Computed values

1. an As dangling bond (backed by one As, one Ga and one In) with added OH near the interface of Al2O3 on As-terminated In0.5Ga0.5As(001), 1.3 Å into the In0.5Ga0.5As from interface 2, the lower As-terminated (001) face of In0.5Ga0.5As against Al2O3: r²SCAN (remark: one site in one model; the site was built around H, so may be tight; a lower structure may be missing; the passivant doesn't stay bonded at the defect; the defect moves or rebonds away from this site; its depth differs with its charge; not checked against measurements) dissociation energy into the defect plus a free OH radical (positive if bound), charge -1 conserved 2.90 eV, binding energy (positive if bound) relative to a free OH radical, Fermi level at the VBM of In0.5Ga0.5As 3.34 eV, OH-radical binding energy, positive if bound, Fermi level at the gap center of In0.5Ga0.5As 3.43 eV, binding energy relative to the gas-phase OH radical (positive when bound), Fermi energy at the CBM of In0.5Ga0.5As 3.53 eV
2. an As dangling bond (backed by three Ga) with added OH near the interface of HfO2 on GaAs(110), 1.1 Å into the GaAs from interface 2, the lower (110) face of GaAs against HfO2: r²SCAN (remark: one site in one model; the site was built around H, so may be tight; a lower structure may be missing; the passivant also bonds to other atoms; its depth differs with its charge; not checked against measurements) dissociation energy into the defect plus a free OH radical (positive if bound), charge 0 conserved 3.18 eV